DFT results

Task: estimate the r2SCAN+rVV10//rev-vdW-DF2 result for AlH(CH₃)Cl(a) → AlH(CH₃)(a) + Cl(a) on the Al-terminated (110) face of Al₃Ta (remark: this method puts whole depositions too far uphill).
Answer: ΔE_r (each adsorbed species calculated separately) 0.51 eV

Q: What does rev-vdW-DF2 give for an antiparallel bilayer of PtS2 on HfS2 midway between AbC AcB and AbC BaC stacking (stacking written from the bottom layer up, anion sites capitalized, lattice mismatch fully accommodated by strain) (remark: not checked against measurements)?
A: The out-of-plane potential difference (top minus bottom, in vacuum) is -78.1 mV.